DFT results

Task: estimate the DFT-r2SCAN result for MgCd2Te3 (magnesium cadmium telluride) (C2, No. 5).
Answer: hole mass (harmonic mean over directions) 0.424 m_e

Q: What does DFT-r2SCAN give for intermetallic Zr4In2AlGa (Cmmm, No. 65) ((001)-plane biaxial strain: +2%, cell clamped out of plane)?
A: The density of states within about 0.4 eV of the Fermi level is 0.626 states/eV per atom, the energy relative to the unstrained cell is 12.38 meV/atom and the mean in-plane stress, positive in tension is 4.600 GPa.

Q: What does DFT-HSE06 give for RbPbCl3 (rubidium lead chloride) (R-3, No. 148)?
A: The calculated smallest direct gap is 4.742 eV and the hole mass (harmonic mean over directions) is 3.683 m_e.

Task: estimate the DFT (LDA) result for Pb2ZrTiO6 (P4mm).
Answer: volume 13.0 Å³ per atom

Q: What does DFT-PBEsol give for In6Se5 (indium selenide) (C2/m, No. 12)?
A: The mean distance from the In site to its 5 nearest neighbours is 2.933 Å.

Task: estimate the r²SCAN+D3(BJ) result for IF3 (P-1).
Answer: formation energy -1.55 eV per atom

Task: estimate the DFT-HSE06 result for FeRh2S4 (iron rhodium sulfide) (P-1, No. 2) (remark: doubtful: the result may owe much to the strain of another method's geometry).
Answer: density of states within about 0.4 eV of the Fermi level 0.119 states/eV per atom and largest spin moment on one atom 1.744 μB

Q: What does DFT-HSE06 give for SrGeSe2 (Pmc21)?
A: The calculated band gap is 1.19 eV.

Task: estimate the RS-DDH result for C6H22Br4N2Sn (P-1, No. 2) (under 1 GPa).
Answer: calculated smallest direct gap 6.570 eV

Task: estimate the rev-vdW-DF2 result for SnTeS4 (P-1, No. 2).
Answer: mean electron effective mass 0.56 electron masses

Q: What does DFT-PBEsol give for LaPd3Ge (lanthanum palladium germanide) (Imma, No. 74) (remark: without LO-TO splitting)?
A: The highest zone-center phonon frequency is 285 cm⁻¹.

Task: estimate the WC result for CeRh3B (Pm-3m) (remark: doubtful: the average over energy may be far from the value at the Fermi level itself, and can even change the other way).
Answer: density of states within about 0.2 eV of the Fermi level 2.317 states/eV per atom